Calculated properties

At the r2SCAN ΔSCF on r2SCAN+rVV10 geometries level, a surface Hf atom (bonded to 5 O, and to O of the adsorbate; 1.7 Å below the adsorbate-free surface's top heavy atom) beside reacted acetic acid (split into C2H3O2 (on Hf) and H (on O)) on bare amorphous HfO₂ substrate (θ = 0.84 nm⁻²) (remark: its lab check passed, but had no case like this; one small patch, and a learned potential made the glass; other products may be lower; less sure for a transition metal in a compound) shows a Hf 4f7/2 chemical shift referenced to the substrate's own Hf 4f7/2 line of 0.25 eV, a Hf 4f7/2 core-level shift excluding final-state screening, relative to the same line of the substrate of 0.16 eV and a final-state component of the Hf 4f7/2 CLS (referenced to the substrate line) of 0.09 eV.